First-principles data

Calculations on the gas-phase reaction InMe2(iPr-amd) → InMe2 + iPr-amd (iPr-amd: N,N'-diisopropylacetamidinato) with a collision-limit estimate on CCSD(T)//PBE0-D3(BJ) (remark: not checked against measurements) yield an upper-limit estimate of log10(k_∞ / s⁻¹) at T = 200 °C of -20.5, an upper-limit estimate of log10(k_∞ / s⁻¹) at T = 300 °C of -13.3 and an upper-limit estimate of log10(k_∞ / s⁻¹) at T = 400 °C of -8.3. With harmonic transition-state theory on optB88-vdW//rev-vdW-DF2, we obtain for the ring-opening step cyclo[CCCH(O)CHCHCH]* -> CCHCHCHCH(C)O* on the Ru(10-15) surface (remark: the same calculation in rev-vdW-DF2 missed its lab check on barriers) a decadic logarithm of the forward rate coefficient in s⁻¹ at 200 °C of 5.9, a decadic logarithm of the forward rate coefficient in s⁻¹ at 300 °C of 7.1, a decadic logarithm of the forward rate coefficient in s⁻¹ at 400 °C of 8.0 and a log10(k_rev/s⁻¹) at 300 °C of 3.5. With r2SCAN meta-GGA, we obtain for the head-to-tail 90° domain wall on (011) in polar orthorhombic (Pca21) Hf0.75Zr0.25O2 (a twin that exchanges b and c, by the operation (a,c,b), cations ordered with one Zr in each 12-atom cell) (remark: not checked against measurements) a domain wall formation energy (DWE) of 323.4 mJ/m², an E_b for whole-wall migration by one step, oxygen staying within its cation tetrahedron of 11.6 mJ/m² and a change in polarization across the wall, with oxygen staying in its cation tetrahedron of 73.8 μC/cm². Calculations on gaseous NiBr (name: nickel monobromide) with ωB97X-D3(BJ) yield a d(Ni–Br) of 2.214 angstrom. With r2SCAN meta-GGA, we obtain for the Σ3 (11-1)/(-1-15)[1-10] asymmetric tilt grain boundary in fcc Cu (remark: a lower structure may exist) a radius of the largest sphere that contains no nucleus of 1.90 angstrom. With rev-vdW-DF2, we obtain for MoHOCl2 adsorbed on the Mo(110) surface (remark: a pose with a barely broken bond is lower; some starts fell apart, so it may be short-lived) a shortest adsorbate-surface Mo-Mo bond length of 2.33 angstrom, a d_min(Cl–Mo), adsorbate Cl to surface Mo of 2.55 angstrom, a d_min(H–Mo), adsorbate H to surface Mo of 1.98 angstrom, a d_min(O–Mo), adsorbate O to surface Mo of 2.12 angstrom, a longest Mo–Cl bond in the adsorbed species of 2.76 angstrom and an intra-adsorbate Mo–H bond length of 1.93 angstrom. Calculations on a Ga atom (neighbours O at 1.88, 1.89, 1.95, 1.99 and 2.00 Å; nearest metal Ga at 3.11 Å; 5.58 Å from the defect) at an O vacancy holding one H (charge 0; as H on metal; the missing O was bonded to 2 Ga and 1 Zn; nearest metals Zn at 1.9 Å, Ga at 1.9 Å, Ga at 2.3 Å, Zn at 3.3 Å and Ga at 3.3 Å) in a-Ga-Zn-O (cation ratio Ga:Zn = 1:1) with r2SCAN meta-GGA (remark: not checked against measurements; a learned potential made the glass; this method's Ga and In couplings were 30 to 70% too small in two measured radicals; the isotropic part lacks core polarization; this form is never the stable one in HSE06) yield an isotropic component of the ⁶⁹Ga hyperfine coupling tensor of -16.4 MHz, a ⁶⁹Ga hyperfine tensor eigenvalue closest to zero of -16.1 MHz, an intermediate-magnitude principal value of the ⁶⁹Ga hyperfine tensor of -16.4 MHz and a largest-magnitude principal value of the ⁶⁹Ga hyperfine tensor of -16.7 MHz. Calculations on a carbon substitutional on oxygen in MgO (Fm-3m, cubic) with HSE06 hybrid DFT (remark: the host's gap may be too narrow) yield a (2−/−) charge transition level above the VBM of 4.86 eV and a (2−/−) charge transition level below the CBM of 1.68 eV. Calculations on gaseous RhCp(PF3) (name: (cyclopentadienyl)(trifluorophosphine)rhodium) with ωB97M-V//ωB97X-D3(BJ) (remark: a ground state's spin is unsure) yield an E_el(S = 1) − E_el(S = 0) of 0.06 eV. With PBEsol + a wind-force scattering model, we obtain for the In solute–vacancy exchange jump into a neighboring Nb site of Nb (Im-3m, cubic) (d = 2.86 Å, Δ(x, y, z) = (0.5, 0.5, 0.5) in fractional coordinates) (remark: the same calculation in r2SCAN missed its lab check; its sign is often wrong in transition metals) an electromigration wind-force coefficient K, Z*_wind × ρ, with j parallel to the jump vector (negative = force in the direction of electron flow) of 69 uOhm cm. Calculations on the third transition state in the aqueous cleavage of the Si-Si bond of SiH2-SiH2 in the ring SiH2(SiH2)3 (a cluster model of amorphous silicon) by HF (3 further explicit waters, etchant at 1 mol/L, associative path; at this point: 2 H transfers) with ωB97M-V/SMD//B3LYP-D4 yield an IAO net charge q(Si) of the central atom of 0.90 e and a partial charge on the leaving silicon from intrinsic atomic orbital analysis of -0.29 e. Calculations on bond scission in a free B(SiH3)Cl2 molecule to form BCl2 and SiH3 with CCSD(T)//ωB97X-D3(BJ) (remark: not checked against measurements) yield a bond dissociation energy D_0 of 3.66 eV. With optB88-vdW//r²SCAN+rVV10, we obtain for the reaction O-H* + Ru(dmpd)2 → O-Ru(dmpd)* + Hdmpd (Ru(dmpd)2 = bis(2,4-dimethylpentadienyl)ruthenium) at a full inhibitor layer of bis(dimethylamino)dimethylsilane (bound by SiMe2(NMe2)2 + H* → SiC4H12N* + C2H7N; 2.1 per nm²), less one molecule per cell, on a-SiO2 slab with 4.1 surface OH per nm² (cell footprint 1.45 nm²) (remark: not checked against measurements; one patch of a glass that a learned potential made; the reference layer relaxed to a lower form; the slab has a lower form) an E_TS − E(separated reactants) of 0.21 eV, an activation energy from the adsorbed state of 1.29 eV, a ΔE_TS, inhibited minus uninhibited surface, each at its best site of 0.48 eV, an adsorbed-product state energy with respect to the isolated reactants of -0.81 eV and an overall reaction energy, separated reactants to separated products of 0.78 eV. Calculations on the gas-phase reaction Si(nPr)(OMe)3 + H2O → Si(OH)(OMe)3 + C3H8 with ωB97M-V//PBE0-D3(BJ) yield a ΔrH(298 K) of -111.1 kJ/mol, a Δ_rG (298 K, 1 bar) of -116 kJ/mol, a Δ_rG (500 K, 1 bar) of -121 kJ/mol and a Δ_rG (700 K, 1 bar) of -126 kJ/mol. With r²SCAN on r²SCAN+rVV10 geometries, we obtain for wurtzite Al0.500Sc0.250Ga0.250N, 180° domain wall, (11-20) wall plane ({11-20} inversion domain boundary, 240 sites, one random draw of the alloy disorder) (remark: not checked against measurements) a domain wall formation energy (DWE) of 223 mJ/m² and a mean areal energy barrier for flat-wall motion over one step of 213 mJ/m². With B3LYP-D4/C-PCM, we obtain for the third transition state in the aqueous cleavage of the Ti-N bond of Ti(OH)3-NHTi(OH)3 (a cluster model of the oxidised surface of a nitride of Ti) by HF2⁻ (3 further explicit waters, etchant at 1 mol/L, a path on which the metal first binds the new group; at this point: Ti-N breaks) a r(Ti–N_leaving) of 3.152 angstrom and a magnitude of the imaginary vibrational frequency of 72 1/cm.